Simulation summary

- Ga₄SiC₄ in P6₃mc: DFT (r2SCAN) magnetic moment 0.0 μB per atom
- YbAgGe in P6̄2m: DFT (r2SCAN) (remark: the magnetic order is undecided) magnetic moment 0.1 μB per atom
- TaW₈ in I4/mmm: r2SCAN+rVV10 magnetic moment 0.0 μB per atom
- CaTi₄N₆ in C2/m: DFT (r2SCAN) magnetic moment 0.0 μB per atom
- Ba₈CoNb₆O₂₄ in P3̄m1: DFT (r2SCAN) (remark: the magnetic order is undecided) magnetic moment 0.1 μB per atom
- Ca₄HfTiO₈ in Pnnm: hybrid DFT (HSE06) magnetic moment 0.0 μB per atom
- Ni2V4O9 in P-1: hybrid DFT (HSE06) (remark: the magnetic order is undecided) magnetic moment 0.1 μB per atom
- chalcopyrite copper gallium selenide: r2SCANh magnetic moment 0.0 μB per atom
- Zn₁₆Hf₇MoO₃₂ in C2/m: r2SCANh (remark: the magnetic order is undecided) magnetic moment 0.0 μB per atom
- Nb₃NiSi₃ in C2/m: DFT (PBEsol) magnetic moment 0.0 μB per atom
- CaAl₂O(BO₃)₂ in R3̄c: DFT (r2SCAN) magnetic moment 0.0 μB per atom
- SrZrGe₂O₇ in P2₁/c: hybrid DFT (HSE06) magnetic moment 0.0 μB per atom